{"formula": "ZrPd₇As₂", "sg": "I4/mmm", "xc": "DFT (r2SCAN)", "ΔH_f [eV/atom]": -0.6}
{"formula": "Zr₁₀FeSb₅", "sg": "C2", "case": "Hf_Zr (6-fold site), 1 in 20", "xc": "DFT (PBEsol)", "mean density of states in a window of roughly ±0.4 eV centred on E_F [states/eV per atom]": 0.847, "spin polarization near the Fermi level [%]": 0.15, "net spin magnetization integrated over the cell [Bohr magnetons]": 2.944, "largest on-site spin moment [Bohr magnetons]": 1.649}
{"formula": "Pb₇S₄Se₃", "sg": "Cm", "case": "Au_Pb (site 7 of 7), 1 in 21", "xc": "hybrid DFT (HSE06)", "computed width of the largest electronic gap close to E_F [eV]": 0.845, "computed gap between the highest occupied and lowest unoccupied levels [eV]": 0.000}
{"formula": "Zr₂Ta₃Si₄", "sg": "P2₁/c", "case": "neutral V_Ta (14-fold site), 36-atom cell, from the pure elements", "xc": "DFT (PBEsol)", "ΔE_f [eV]": 3.3}
{"formula": "CaYPt2", "sg": "P4/mmm", "xc": "DFT (r2SCAN)", "unit-cell edge length a [Å]": 3.488, "length of lattice vector c [Å]": 6.945}
{"formula": "TiFeSi", "sg": "Pnma", "case": "neutral V_Fe, 24-atom cell, from the pure elements", "xc": "hybrid DFT (HSE06)", "remark": "doubtful: it includes the strain energy of another functional's geometry", "ΔE_f [eV]": 1.5}
{"formula": "Co₃Ga", "sg": "I4/mmm", "xc": "DFT (r2SCAN)", "net magnetic moment μ [μB/atom]": 1.2}
{"formula": "HgSe", "sg": "P4₂/mnm", "case": "Ga_Hg, 1 in 16", "xc": "PET-OMat-S (machine-learned potential)", "substitutional energy [eV]": -0.8}
{"formula": "Ba2InSbSe5", "sg": "P21", "case": "S substituting for Se (next to 1 In and 2 Sb), 1 in 20", "xc": "DFT (r2SCAN)", "remark": "doubtful: the cells may differ in a second way, such as a distortion that only some of them made, so their differences needn't come from the stated change", "unit-cell edge length a [Å]": 4.388, "lattice constant b [Å]": 13.18, "length of lattice vector c [Å]": 9.842, "average bond length at the dopant site (3 nearest neighbors) [Å]": 2.816, "relative change in mean atomic volume [%]": 0.668}
{"formula": "TiV₂₇Co₄", "sg": "I4/mmm", "xc": "hybrid DFT (HSE06)", "mean density of states in a window of roughly ±0.4 eV centred on E_F [states/eV per atom]": 0.916}
{"formula": "CdHgSeTe", "sg": "Pmc21", "case": "(010) surface, 7.7 Å film", "xc": "HISS", "computed minimum direct band gap [eV]": 1.788}
{"formula": "Rb₂TiBr₄I₂(010) slab", "sg": "C2/m", "case": "7.5 Å film", "xc": "AM05", "computed band gap E_g [eV]": 1.3}
{"formula": "PtAg(101̄1) slab", "sg": "R3̄m", "case": "9.6 Å film", "xc": "DFT (r2SCAN)", "work function [eV]": 4.7}
{"formula": "wolframite-type InVO4", "sg": "P2/c", "case": "Mn substituting for In, 1 in 4", "xc": "DFT (PBEsol)", "computed gap between the highest occupied and lowest unoccupied levels [eV]": 0.000}
{"formula": "Ta₂RuNi₅", "sg": "Cmmm", "xc": "rev-vdW-DF2", "remark": "doubtful: it includes the strain energy of another functional's geometry", "ΔH_f [eV/atom]": -0.3}
{"formula": "Cs2Rh2NiS4", "case": "(110) film, about 8 Å thick (on the ordered crystal's own axes), with O for the outermost S", "xc": "BEEF-vdW", "net magnetic moment μ [μB/atom]": 0.1}
{"formula": "Ni₂CuAl₃", "sg": "P2₁/m", "xc": "r2SCAN+rVV10", "mean density of states in a window of roughly ±0.4 eV centred on E_F [states/eV per atom]": 0.283}
{"formula": "CaIrO3-type MgSiO₃", "case": "Se_Mg, 1 in 6", "xc": "optB86b-vdW", "remark": "doubtful: it includes the strain energy of another functional's geometry", "substitutional energy [eV]": 8.8}
{"formula": "TaWSi₄(110) slab", "sg": "P4/mmm", "case": "4.6 Å film", "xc": "MS0", "remark": "doubtful: it includes the strain energy of another functional's geometry", "γ_surf [J/m2]": 2.3}
{"formula": "Sn₃Te", "sg": "P4/mmm", "case": "Sb_Sn (next to 4 Sn and 2 Te), 1 in 24", "xc": "DFT (PBEsol)", "mean density of states in a window of roughly ±0.4 eV centred on E_F [states/eV per atom]": 0.452}
{"formula": "Mo2RhNi", "sg": "I4/mmm", "case": "(100) surface, 3.7 Å film", "xc": "DFT (LDA)", "work function [eV]": 4.7}
{"formula": "Ga2PAs", "sg": "Pca21", "xc": "DFT (PBEsol)", "mean atomic volume [Å^3/atom]": 20}
{"formula": "Ru₂B₃", "sg": "P6₃/mmc", "case": "Ga_Ru, 3.57% Ga", "xc": "DFT (r2SCAN)", "mean density of states in a window of roughly ±0.4 eV centred on E_F [states/eV per atom]": 0.219}
{"formula": "D024 TiPt3", "sg": "P63/mmc", "case": "Ag substituting for Ti (site 1 of 2), 1 in 8", "xc": "DFT (r2SCAN)", "mean density of states in a window of roughly ±0.4 eV centred on E_F [states/eV per atom]": 0.540}